Calculated properties

- baddeleyite-type hafnium oxide, Hf-site As (As$_{\mathrm{Hf}}$), charge -1, atom: As with 3 O at 1.83 to 1.87 Å, part of the defect: PBEsol ΔSCF on r2SCAN geometries (remark: such values missed their lab check) core-level As 3d binding-energy shift (relative to As on Hf's site at charge +1) -1.67 eV
- gas-phase reaction MgH2 + H2O → MgH(OH) + H2: PBE0-D3(BJ) magnitude of the transition state's imaginary frequency 1075 cm-1, O-H distance in the transition state (breaking bond) 1.199 Å, Mg-H distance in the transition state (breaking bond) 1.905 Å, H-H distance in the transition state (forming bond) 1.074 Å, Mg-O distance in the transition state (forming bond) 1.940 Å
- CH$_3$NCCH$_2$(ads) on Al$_3$Sc(111) with Al/Sc termination: optB88-vdW//rev-vdW-DF2 (remark: the same calculation in rev-vdW-DF2 missed its lab check) adsorption energy (negative if bound) -2.60 eV, formation energy (against CH4(g), NH3(g) and H2(g)) 2.42 eV
- gaseous PbH, name: lead monohydride: r2SCAN-D4//ωB97X-D3(BJ) (remark: not checked against measurements) vertical ionization energy 7.39 eV, adiabatic ionization energy 7.39 eV, vertical electron affinity 0.98 eV, adiabatic electron affinity 1.00 eV, anion vertical detachment energy 0.99 eV
- amorphous In-Ga-Zn oxide (In:Ga:Zn = 1:2:1), O atom (bonded to 4 Zn; 3.66 Å from the defect) at an O vacancy holding one H (charge -1; as H on metal; the missing O was bonded to 3 Ga; nearest metals In at 1.6 Å, Zn at 1.7 Å, In at 2.6 Å, Ga at 2.7 Å and Zn at 3.9 Å): DFT (r2SCAN) (remark: such values missed their lab check; a learned potential made the glass; metals trap two of the electrons, and in HSE06 such forms are almost never as stable as charge +1) quadrupole coupling C_Q of ¹⁷O -2.35 MHz, field-gradient asymmetry η 0.59
- La-substituted wurtzite Al$_{0.67}$Sc$_{0.33}$N (8.33% cation-site substitution), (0001) film at 0% biaxial strain, one quasi-random Al28Sc16La4N48 cell: DFT (LDA) (remark: the same calculation in r2SCAN+rVV10 missed its lab check) optical permittivity perpendicular to c 5.96, optical permittivity along c 6.11
- gas-phase dissociative ionization e⁻ + AlCl(NMe2)2 → Al(NMe2)2⁺ + Cl + 2 e⁻: ωB97M-V//ωB97X-D3(BJ) (remark: not checked against measurements) thermochemical threshold energy at 0 K 11.51 eV
- ligand substitution reaction [Ru(NH$_3$)$_3$(H$_2$O)$_3$]³⁺ + NH$_3$ → [Ru(NH$_3$)$_4$(H$_2$O)$_2$]³⁺ + H$_2$O in water: ωB97M-V/C-PCM//B3LYP-D4 with no outer waters (remark: the same calculation in ωB97M-V/SMD missed its lab check) log10 of the binding constant at 25 °C 10.7
- the reaction CF3C(O)2CHC(O)O* → CF3C(O)2CHCO* + O* on Cu(111): optB88-vdW//rev-vdW-DF2 (remark: not checked against measurements) reaction energy (each species adsorbed separately) 0.31 eV
- m-phase HfO$_2$(010) film between TiN(001) contacts, Hf atom (bonded to 5 O at 1.99 to 2.21 Å and 1 N at 2.17 Å; bonded to the added O; 2.2 Å into the monoclinic HfO2(010) from the electrode's outer plane) at interstitial O (2.1 Å into the monoclinic HfO2(010) from the electrode's outer plane) in a stack: DFT (r2SCAN) (remark: one small model of the interface; the stack has a lower, rebuilt form; includes a wider rearrangement of the stack; atoms move off their sites) Bader charge of Hf (ground state) 2.59 e, gain of electrons on the atom with a core hole (in the bands within about 1 eV of the Fermi level) 0.55
- clean α-Al$_2$O$_3$(0001) surface, ligand transfer O* + CCl4 → O-CCl3* + Cl*, which hands Cl to a top Al atom (originally bonded to 3 O), 1.37 nm² cell: rev-vdW-DF2//r2SCAN+rVV10 (remark: not checked against measurements; other bonds change too; the saddle may be that of another motion) reverse barrier 2.53 eV
- Si(100)-(2×1)-H with singly H-terminated dimer atoms, reaction Si-H* + InMe3 → Si-InMe2* + CH4 (ligand exchange on a hydrogen-ended surface), 1.18 nm² cell: rev-vdW-DF2//r2SCAN+rVV10 (remark: not checked against measurements) activation barrier (from the adsorbed state) 1.00 eV, transition-state energy (relative to the separated reactants) 0.56 eV, reverse barrier (from the adsorbed products) 1.90 eV, overall barrier (largest rise from any state to a later one, desorption included) 1.00 eV